[r2SCAN meta-GGA] Hf5Zr3N8O4 (Imm2): energy of mixing ΔE_mix (reference states: Hf₂N₂O and Zr₂N₂O, both in space group I4/mmm) = 0.766 meV per atom